r2SCAN predicts that ordered Mg₀.₂₅Hg₀.₂₅Cd₀.₅Te (space group I4̄2m) has an ε∞ (r2SCAN) of 7.55.
r2SCAN predicts that Tl₂BaO₂ (space group R3̄m) has an ε∞ (r2SCAN) of 6.58.
r2SCAN predicts that ordered ZnSiAs₀.₅P₁.₅ (space group C2) has an ε∞ (r2SCAN) of 9.84.
r2SCAN gives olivine-type CaYGaO₄ (space group Pnma) an ε∞ (r2SCAN) of 3.42.
r2SCAN predicts that spinel Mg₂GeO₄ has an ε∞ (r2SCAN) of 3.17.
r2SCAN gives Mg4CdSe5 (space group P3m1) an ε∞ (r2SCAN) of 4.60.
r2SCAN gives orthorhombic perovskite SrSnO₃ (space group Pnma) an ε∞ (r2SCAN) of 3.97.
r2SCAN gives ordered GaSb₀.₅P₀.₅ (space group P4̄m2) an ε∞ (r2SCAN) of 12.59.
r2SCAN gives Sr₃Pb₂MgO₈ (space group Pm) an ε∞ (r2SCAN) of 4.16.
r2SCAN gives KNb₃O₈ (space group P2₁/m) an ε∞ (r2SCAN) of 3.50.
r2SCAN gives AgZn₂AlSe₄ (space group I4̄) an ε∞ (r2SCAN) of 6.35.
r2SCAN predicts that HgAu₂SiTeS₃ (space group Cm) has an ε∞ (r2SCAN) of 9.44.
r2SCAN predicts that Ga₂AlN₃ (space group Imm2) has an ε∞ (r2SCAN) of 5.00.
r2SCAN predicts that Pb4Zr3TiO12 (space group Pm) has an ε∞ (r2SCAN) of 5.64.
r2SCAN gives Bi₆WO₁₂ (space group R3̄) an ε∞ (r2SCAN) of 6.06.
r2SCAN gives Ag₂GeSeS₂ (space group Cmc2₁) an ε∞ (r2SCAN) of 7.91.
r2SCAN predicts that RbInTe₂ (space group I4/mcm) has an ε∞ (r2SCAN) of 6.42.
r2SCAN predicts that Cu2Ga2TeSe3 (space group C2) has an ε∞ (r2SCAN) of 10.25.
r2SCAN predicts that zinc-blende AgI has an ε∞ (r2SCAN) of 4.69. In experiments on it, the electronic permittivity is 4.9 (zincblende).
r2SCAN predicts that InAlN2 (space group Pna21) has an ε∞ (r2SCAN) of 5.49.
r2SCAN predicts that chalcopyrite CuBSe2 (space group I-42d) has an ε∞ (r2SCAN) of 8.83.
r2SCAN predicts that MgHgZn2Se4 (space group I-42m) has an ε∞ (r2SCAN) of 6.49.
r2SCAN gives Ti₈O₁₃ (space group R3̄) an ε∞ (r2SCAN) of 23.71.
r2SCAN predicts that BaLu₂Se₄ (space group Pnma) has an ε∞ (r2SCAN) of 6.31.